First-principles data

Q: What does r²SCAN+D3(BJ) give for a 2D sheet of Y2CBr2 in R-3m (1-layer-thick film)?
A: The electron affinity is 4.67 eV.

Q: What does optPBE-vdW give for the (010) surface of In3Ga2PAs4 in Cm (6.2 Å film)?
A: The electron affinity is 4.69 eV.

Task: estimate the PBEsol result for the (010) surface of KGeF2Cl in P21/m (11.7 Å film).
Answer: electron affinity 2.70 eV

Task: estimate the PBEsol+D3 result for a (11-20) film of CdInSbSe (about 9 Å thick (on the ordered crystal's own axes)).
Answer: electron affinity 4.01 eV

Q: What does HSE06 give for the (100) surface of Sr2GaNbO6 in I4/m (11.1 Å film)?
A: The electron affinity is 2.51 eV.

Q: What does HSE06 give for YbH2O2Cl (0 1 0) in P2_1/m (7.0-Å-thick slab) (remark: doubtful; 4f levels left out)?
A: The electron affinity is 2.13 eV.

Task: estimate the r2SCAN result for CaCdPH (11-20) in P6_3mc (8.4-Å-thick slab).
Answer: electron affinity 2.61 eV

Q: What does mTASK give for half-Heusler ZrPdGe (1 1 0) in F-43m (8.6-Å-thick slab)?
A: The electron affinity is 3.00 eV.

Task: estimate the HSE06 result for a neutral vacancy on the sulfur sublattice (VS) (next to 1 Ti and 2 Zr) in a sheet of Zr2TiS6 (supercell of 27 atoms).
Answer: electron affinity 5.02 eV

Q: What does r2SCAN give for the (110) surface of ZnTe in F-43m (4.3 Å film)?
A: The electron affinity is 2.90 eV.
In experiments on ZnTe (zincblende, F-43m), the electron affinity is 3.53 eV (300 K).

Task: estimate the r2SCAN result for B8 barium oxide (10-10) (13.0-Å-thick slab).
Answer: electron affinity 0.53 eV
In the lab, BaO (Fm-3m) shows an electron affinity of 1 eV.

Q: What does r2SCAN give for hexagonal diamond silicon (10-11) (d_slab = 4.4 Å, hydrogen termination)?
A: The electron affinity is 3.29 eV.

Task: estimate the LDA result for Ge3C2 (1 1 0) in Imm2 (11.4-Å-thick slab).
Answer: electron affinity 4.58 eV

Q: What does vdW-DF-C09 give for the (010) surface of CaBi2O4 in C2/m (8.8 Å film)?
A: The electron affinity is 2.98 eV.

Task: estimate the SCAN result for the (110) surface of CsKSiH6 in F-43m (11.4 Å film).
Answer: electron affinity 1.81 eV

Task: estimate the LDA result for RbGeO6I (11-20) in P312 (5.1-Å-thick slab).
Answer: electron affinity 4.41 eV

Q: What does r²SCAN+rVV10 give for Sr3BeN2O (1 1 0) in P4/mmm (7.9-Å-thick slab)?
A: The electron affinity is 1.76 eV.

Task: estimate the LDA result for the (100) surface of CsHgBrI2 in P21/m (7.8 Å film).
Answer: electron affinity 3.55 eV

Task: estimate the r2SCAN result for a (0 1 0)-oriented surface of GeS2 (germanium disulfide) in Fdd2 (9.4-Å-thick slab).
Answer: electron affinity 4.57 eV

Task: estimate the rev-vdW-DF2 result for a 2D sheet of HgBr2 (mercuric bromide) in P-3m1 (1-layer-thick film).
Answer: electron affinity 5.11 eV

Task: estimate the HSE06 result for the (010) surface of Cd4S3Te in Cm (8.5 Å film).
Answer: electron affinity 3.81 eV

Task: estimate the PBEsol result for the (010) surface of In3GaP3Sb in Amm2 (16.7 Å film).
Answer: electron affinity 4.34 eV

Q: What does r²SCAN+rVV10 give for KAuCdS2 (0 1 0) in P2/c (21.4-Å-thick slab)?
A: The electron affinity is 2.73 eV.

Q: What does PBEsol give for PbSnSSe (0 1 0) in P2_1/m (4.2-Å-thick slab)?
A: The electron affinity is 3.39 eV.

Q: What does HISS+SOC give for Pb4Se3Te (1 0 0) in Imm2 (6.2-Å-thick slab)?
A: The electron affinity is 3.47 eV.

Task: estimate the HISS result for the (010) surface of KMnCl3 in P21/m (7.8 Å film) (remark: not the ground state).
Answer: electron affinity 1.78 eV

Task: estimate the HSE06 result for a (010) thin film of CaInBr3 (thickness of about 14 Å, with substitution of the outermost In by Tl).
Answer: electron affinity 2.37 eV

Q: What does rev-vdW-DF2 give for a 2D sheet of Ca2SCl2 in R-3m (number of layers: 2)?
A: The electron affinity is 3.58 eV.

Q: What does mTASK give for a 2D sheet of Ag2HfCl6 in P-31m (1-layer-thick film)?
A: The electron affinity is 3.16 eV.

Q: What does HSE06 give for HgZnTe2 (1 1 0) in I-42d (11.1-Å-thick slab)?
A: The electron affinity is 3.81 eV.

Task: estimate the rVV10 result for a sheet of Bi3Sb3S4Te5 in P1 (1 layer) (remark: doubtful).
Answer: electron affinity 4.58 eV

Q: What does PBEsol+D3 give for La2OS2 (0 1 0) in Cmc2_1 (7.6-Å-thick slab)?
A: The electron affinity is 2.50 eV.